First-principles data

According to r2SCAN-D4//ωB97X-D3(BJ), oxygen atom transfer between RhCl(PF3)2 and N2O to give RhOCl(PF3)2 and N2 in the gas phase (remark: the same calculation in ωB97M-V missed its lab check on activation energies; a lower saddle may exist; part of the path wasn't followed, so the barrier may be higher; a far lower saddle may exist) has a transition-state enthalpy at 298 K (relative to the separated reactants, triplet path) of 148.0 kJ/mol.

According to PBEsol ΔSCF on r2SCAN+rVV10 geometries, a C atom (in C4H10Al; bonded to 3 H and C; C-C 1.55 Å) of reacted AlEt3 (split into C4H10Al (on Al and N) and C2H5 (on Al)) on bare AlN(10-10) (coverage 1.08 per nm²) (remark: its lab check passed, but had no case like this; other products may be lower) has a core-level C 1s binding energy (from the vacuum level of the adsorbate-free surface, calibrated to one measured line) of 289.96 eV.